{"compound": "H_i in amorphous InGaZnO4 with a low mass density of 4.75 g/cm³", "system": "mean over samples", "method": "HSE06 + transition-state theory with r2SCAN prefactors", "remark": "a learned potential made the glass; the activation energy is too high, to judge by measurements", "log10 D_eff [cm²/s] (T = 100 °C, E_F = CBM, trapping at q = -1)": -21.8, "log10 D_eff [cm²/s] (T = 200 °C, E_F = CBM, trapping at q = -1)": -17.5, "log10 D_eff [cm²/s] (T = 300 °C, E_F = CBM, trapping at q = -1)": -14.7, "log10 D_eff [cm²/s] (T = 400 °C, E_F = CBM, trapping at q = -1)": -12.8}
{"compound": "an O vacancy in amorphous In-Ga-Zn oxide (In:Ga:Zn = 3:1:2)", "system": "168-atom sample no. 6", "method": "HISS + transition-state theory with r2SCAN prefactors", "remark": "a learned potential made the glass; not checked against measurements; the highest saddle's energy is only estimated; corrected for the glass's own relaxation; a lower path may be missing", "log10 of the defect diffusivity in cm²/s, charge +2, 100 °C": -22.6, "log10 of the defect diffusivity in cm²/s, charge +2, 200 °C": -18.2, "log10 of the defect diffusivity in cm²/s, charge +2, 300 °C": -15.2, "log10 of the defect diffusivity in cm²/s, charge +2, 400 °C": -13.2}
{"compound": "missing oxygen atom in amorphous In-Ga-Zn oxide with In, Ga and Zn in the atomic ratio 2:1:1", "system": "171-atom sample no. 3", "method": "HISS + transition-state theory with r2SCAN prefactors", "remark": "a learned potential made the glass; not checked against measurements; the highest saddle's energy is only estimated", "log10 of the defect diffusivity in cm²/s, charge +2, 100 °C": -20.0, "log10 of the defect diffusivity in cm²/s, charge +2, 200 °C": -15.7, "log10 of the defect diffusivity in cm²/s, charge +2, 300 °C": -12.9, "log10 of the defect diffusivity in cm²/s, charge +2, 400 °C": -11.0}
{"compound": "interstitial H in amorphous In-W oxide (In:W = 14:1)", "system": "156-atom sample no. 1", "method": "HSE06 (relaxed in HSE06) + transition-state theory with r2SCAN prefactors", "remark": "a learned potential made the glass; the activation energy is too high, to judge by measurements", "log10 of the defect diffusivity in cm²/s, charge +1, 100 °C": -19.0, "log10 of the defect diffusivity in cm²/s, charge +1, 200 °C": -15.4, "log10 of the defect diffusivity in cm²/s, charge +1, 300 °C": -13.1, "log10 of the defect diffusivity in cm²/s, charge +1, 400 °C": -11.4}
{"compound": "missing oxygen atom in amorphous In-Ga-Zn oxide with In, Ga and Zn in the atomic ratio 4:1:1", "system": "174-atom sample no. 6", "method": "r2SCAN + transition-state theory", "remark": "a learned potential made the glass; not checked against measurements", "log10 D_eff [cm²/s] (T = 200 °C, E_F = CBM, trapping at q = 0)": -10.5, "log10 D_eff [cm²/s] (T = 300 °C, E_F = CBM, trapping at q = 0)": -9.1, "log10 D_eff [cm²/s] (T = 400 °C, E_F = CBM, trapping at q = 0)": -8.1}
{"compound": "H interstitial in amorphous Ga2O3", "system": "180-atom sample no. 4", "method": "DD-PBE0 + transition-state theory with r2SCAN prefactors", "remark": "a learned potential made the glass; the activation energy is too high, to judge by measurements", "log10 D_eff [cm²/s] (T = 100 °C, E_F = CBM, trapping at q = -1)": -34.5, "log10 D_eff [cm²/s] (T = 200 °C, E_F = CBM, trapping at q = -1)": -27.5, "log10 D_eff [cm²/s] (T = 300 °C, E_F = CBM, trapping at q = -1)": -22.9, "log10 D_eff [cm²/s] (T = 400 °C, E_F = CBM, trapping at q = -1)": -19.6}
{"compound": "interstitial H in amorphous Ga-Zn oxide (Ga:Zn = 5:1)", "system": "mean over samples", "method": "HSE06 + transition-state theory with r2SCAN prefactors", "remark": "a learned potential made the glass; the activation energy is too high, to judge by measurements", "log10 of the defect diffusivity in cm²/s, charge +1, 100 °C": -19.3, "log10 of the defect diffusivity in cm²/s, charge +1, 200 °C": -15.5, "log10 of the defect diffusivity in cm²/s, charge +1, 300 °C": -13.0, "log10 of the defect diffusivity in cm²/s, charge +1, 400 °C": -11.3}
{"compound": "missing oxygen atom in amorphous In-Ga oxide with an In-to-Ga atomic ratio of 1:1", "system": "180-atom sample no. 4", "method": "HISS + transition-state theory with r2SCAN prefactors", "remark": "a learned potential made the glass; not checked against measurements; corrected for the glass's own relaxation", "log10 of the defect diffusivity in cm²/s, charge +2, 100 °C": -26.9, "log10 of the defect diffusivity in cm²/s, charge +2, 200 °C": -21.2, "log10 of the defect diffusivity in cm²/s, charge +2, 300 °C": -17.5, "log10 of the defect diffusivity in cm²/s, charge +2, 400 °C": -14.9}
{"compound": "missing oxygen atom in amorphous In-Ga oxide with an In-to-Ga atomic ratio of 3:1", "system": "180-atom sample no. 5", "method": "r2SCAN + transition-state theory", "remark": "a learned potential made the glass; not checked against measurements; corrected for the glass's own relaxation", "log10 of the defect diffusivity in cm²/s, charge +2, 100 °C": -19.8, "log10 of the defect diffusivity in cm²/s, charge +2, 200 °C": -15.9, "log10 of the defect diffusivity in cm²/s, charge +2, 300 °C": -13.4, "log10 of the defect diffusivity in cm²/s, charge +2, 400 °C": -11.7}
{"compound": "interstitial hydrogen in amorphous indium gallium oxide (In:Ga = 1:2)", "system": "180-atom sample no. 5", "method": "HSE06 + transition-state theory with r2SCAN prefactors", "remark": "a learned potential made the glass; the activation energy is too high, to judge by measurements", "log10 of the defect diffusivity in cm²/s, charge +1, 100 °C": -18.2, "log10 of the defect diffusivity in cm²/s, charge +1, 200 °C": -14.5, "log10 of the defect diffusivity in cm²/s, charge +1, 300 °C": -12.1, "log10 of the defect diffusivity in cm²/s, charge +1, 400 °C": -10.4}
{"compound": "an O vacancy in amorphous In-Ga-Zn oxide (In:Ga:Zn = 3:2:1)", "system": "174-atom sample no. 8", "method": "DD-PBE0 + transition-state theory with r2SCAN prefactors", "remark": "a learned potential made the glass; not checked against measurements", "log10 D_eff [cm²/s] (T = 100 °C, E_F = CBM, trapping at q = 0)": -29.8, "log10 D_eff [cm²/s] (T = 200 °C, E_F = CBM, trapping at q = 0)": -23.6, "log10 D_eff [cm²/s] (T = 300 °C, E_F = CBM, trapping at q = 0)": -19.6, "log10 D_eff [cm²/s] (T = 400 °C, E_F = CBM, trapping at q = 0)": -16.7}
{"compound": "interstitial hydrogen in amorphous gallium zinc oxide (Ga:Zn = 2:1)", "system": "mean over samples", "method": "r2SCAN + transition-state theory", "remark": "a learned potential made the glass; the activation energy is too high, to judge by measurements", "log10 D_eff [cm²/s] (T = 100 °C, E_F = CBM, trapping at q = -1)": -17.7, "log10 D_eff [cm²/s] (T = 200 °C, E_F = CBM, trapping at q = -1)": -14.3, "log10 D_eff [cm²/s] (T = 300 °C, E_F = CBM, trapping at q = -1)": -12.0, "log10 D_eff [cm²/s] (T = 400 °C, E_F = CBM, trapping at q = -1)": -10.4}